## near-interfacial O vacancy with incorporated hydrogen and fluorine in the all-amorphous SiO2/InGaZnO4 heterostructure (model no. 2), 5.7 Å into the amorphous SiO2 from interface 1
HISS results
remark: one site in one model; not checked against measurements
binding energy (positive if bound) relative to a free H atom and a free F atom (charge 0 before and after): 8.12 eV
binding energy (positive if bound) relative to a free H atom and a free F atom (Fermi level at the VBM of amorphous InGaZnO4): 3.91 eV
binding energy (positive if bound) relative to a free H atom and a free F atom (Fermi level at mid-gap of amorphous InGaZnO4): 7.47 eV
binding energy (positive if bound) relative to a free H atom and a free F atom (Fermi level at the CBM of amorphous InGaZnO4): 8.12 eV